Q: What does DFT (LDA) give for a rhombohedral Pb$_{5}$S$_{3}$Te$_{2}$(010) slab (R-3m, rhombohedral) (4.3 Å film)?
A: The ionization potential (IP) is 4.95 eV.

Task: estimate the optB88-vdW result for a hexagonal NaBC(11-20) slab (P6$_{3}$/mmc, hexagonal) (8.4 Å film).
Answer: ionization potential (IP) 2.93 eV

Q: What does HSEsol give for an orthorhombic Zn$_{4}$CdSeTe$_{4}$(100) slab (Imm2, orthorhombic) (6.4 Å film)?
A: The ionization potential (IP) is 5.89 eV.

Q: What does HLE16 give for a rhombohedral ZnHg$_{2}$MgTe$_{4}$(11-20) slab (R3m, rhombohedral) (6.8 Å film)?
A: The ionization potential (IP) is 6.54 eV.

Task: estimate the DFT-HSE06 result for a monoclinic AlCuSeTe(010) slab (Cc, monoclinic) (8.2 Å film).
Answer: ionization potential (IP) 5.79 eV

Task: estimate the WC result for a sheet of BiSbTe3.
Answer: ionization potential (IP) 5.16 eV

Task: estimate the DFT-r2SCAN result for an orthorhombic SnCu$_{2}$Tl$_{2}$Se$_{4}$(110) slab (Fmm2, orthorhombic) (8.0 Å film).
Answer: ionization potential (IP) 5.32 eV

Task: estimate the DFT-r2SCAN result for a (11-20) film of In2Ga2P3As (about 10 Å thick (on the ordered crystal's own axes), with N for the outermost As).
Answer: ionization potential (IP) 5.30 eV

Task: estimate the DFT-HSE06 result for a tetragonal RbCl$_{2}$F(110) slab (P4/mmm, tetragonal) (11.2 Å film).
Answer: ionization potential (IP) 7.25 eV

Q: What does DFT-r2SCAN give for a rhombohedral Zn$_{2}$Be$_{2}$MgS$_{5}$(11-20) slab (R3m, rhombohedral) (7.3 Å film)?
A: The ionization potential (IP) is 6.46 eV.

Task: estimate the DFT-HSE06 result for the (100) surface of Cs2MoOF5 (I4mm) (12.9 Å film).
Answer: ionization potential (IP) 5.83 eV

Q: What does LAK give for a neutral Te-on-Se antisite ($\mathrm{Te_{Se}}$) in a sheet of Te$_{2}$As$_{2}$Se (60-atom cell)?
A: The ionization potential (IP) is 4.87 eV.

Task: estimate the DFT-r2SCAN result for a rhombohedral Al$_{5}$P$_{2}$As$_{2}$Sb(11-20) slab (R3m, rhombohedral) (8.0 Å film).
Answer: ionization potential (IP) 5.39 eV

Task: estimate the HISS result for the (010) surface of Ag2HgGeSSe3 (Cm) (12.4 Å film).
Answer: ionization potential (IP) 6.71 eV

Task: estimate the rVV10 result for a monoclinic In$_{2}$Cs$_{2}$As$_{2}$O(010) slab (C2/m, monoclinic) (10.8 Å film).
Answer: ionization potential (IP) 3.88 eV

Q: What does DFT-r2SCAN give for a (001)-oriented film of PbBa$_{4}$At$_{4}$ (about 11 Å thick (on the ordered crystal's own axes), with Cl for the outermost At)?
A: The ionization potential (IP) is 2.58 eV.